Calculated properties

| Compound | Case | Theory | Remark | Result |
|---|---|---|---|---|
| CHCHCHC(CH)CHC on CO-precovered Rh(111) (4.0 CO/nm²) | periodic surface cell of 1.01 square nanometres | r2SCAN+rVV10//rev-vdW-DF2 | the same calculation in rev-vdW-DF2 missed its lab check on clean surfaces; the slab's lower magnetic state isn't used | ΔE_f [CH₄(g)/H₂(g) reference] 7.17 eV; change in adsorption energy relative to the clean surface (positive = weaker binding) -0.07 eV |
| atomic C adsorbed on Si/Ti-terminated C54-TiSi2(131) (axes a < b < c) | - | RPBE//rev-vdW-DF2 | the same calculation in rev-vdW-DF2 missed its lab check; the surface itself rearranges | ΔE_f [CH₄(g)/H₂(g) reference] 2.15 eV |
| an interstitial O2 molecule in amorphous Ga-Zn oxide (Ga:Zn = 1:5) | at a site beside a void where it rests at charge 0 as a triplet O2 molecule, with O bonded to Zn at 2.29 Å, and O bonded to Zn at 2.44 Å, Fermi level at the conduction band minimum, against O2 gas | DD-PBE0 | a learned potential made the glass; not checked against measurements, and a related check on crystals missed; without dispersion; one site in one model; includes a lasting rearrangement of the glass | defect formation energy E^f[X^q] for q = -2 -1.11 eV |
| adsorbed CH₃C(CH₃)N on Si-terminated TaSi₂(101̄2) | - | RPBE//rev-vdW-DF2 | the same calculation in rev-vdW-DF2 missed its lab check | ΔE_form with CH₄, NH₃ and H₂ gases as the energy reference 2.60 eV |